Calculated properties

Hf4 Ru5 Zn1 (P4/mmm) by r2SCAN meta-GGA -> density of states within about 0.4 eV of the Fermi energy 0.422 states/eV per atom
Hf1 Mg2 Pd9 (P4/mmm), In_Mg center, 1 in 4 by WC -> density of states within about 0.4 eV of the Fermi energy 0.763 states/eV per atom
C2 Hf2 N1 Ti1 (P3m1), Se_C center (next to 3 Hf and 3 Ti), 1 in 8 by DFT (PBEsol) -> density of states within about 0.4 eV of the Fermi energy 0.292 states/eV per atom
Ge1 Ni3 (P63/mmc) by r2SCAN+rVV10 -> density of states within about 0.4 eV of the Fermi energy 0.824 states/eV per atom
Ca1 Se8 Y6 (Fm-3m), V_Se (q = 0) center (6-fold site), 60-atom cell by r2SCAN+SOC (remark: doubtful) -> density of states within about 0.4 eV of the Fermi energy 0.348 states/eV per atom
Ga2 Mg1 Pd4 Sc1 (R-3m), Sc_Pd (q = 0) center (next to 4 Ga, 3 Mg and 1 Sc), 32-atom cell by rev-vdW-DF2 -> density of states within about 0.4 eV of the Fermi energy 0.486 states/eV per atom
Fe2GaSi (P4/mmm), As substituting for Si, 1 in 8 by DFT (PBEsol) (remark: doubtful) -> density of states within about 0.4 eV of the Fermi energy 0.799 states/eV per atom, net spin magnetization integrated over the cell 0.000 μ_B, maximum local spin moment 0.000 μ_B
Hf2TaMoGe2 (Pmc21) by r2SCAN meta-GGA -> density of states within about 0.4 eV of the Fermi energy 0.260 states/eV per atom, formation energy referenced to the Pnma phases of HfMoGe and HfTaGe -46.20 meV/atom